First-principles data

| formula | system | method | remark | result |
|---|---|---|---|---|
| Ir(111) slab with a p(2×2) array of O adatoms in threefold fcc positions (¼ monolayer) | Cl atom (in Cl3MoO; bonded to Mo, and to Ir of the surface) of reacted MoOCl4 (split into Cl3MoO (on Ir and O) and Cl (on Ir)), coverage 0.98 per nm² | RPBE ΔSCF on r²SCAN+rVV10 geometries | not checked against measurements; other products may be lower | ΔBE(Cl 2p3/2) vs. Cl bonded to Mo in MoOCl₄(g) (adsorbate-free surface work function Φ added) -2.07 eV |
| bare (001) surface of monoclinic HfO₂ | Cl atom (bonded to 2 Hf of the surface) of reacted SiCl4 (split into Cl3Si (on Hf and O) and Cl (on Hf)), coverage 0.95 per nm² | r²SCAN ΔSCF on r²SCAN+rVV10 geometries | not checked against measurements; the surface is metastable, as it has a lower form; includes a rearrangement of the slab; other products may be lower | Cl 2p3/2 binding energy shift relative to Cl bonded to Si in gas-phase SiCl₄ -1.99 eV; initial-state contribution to the chlorine 2p3/2 chemical shift from chlorine bonded to silicon in SiCl₄ vapour -0.42 eV; final-state relaxation contribution to the Cl 2p3/2 chemical shift from chlorine bonded to silicon in the free SiCl₄ molecule -1.57 eV |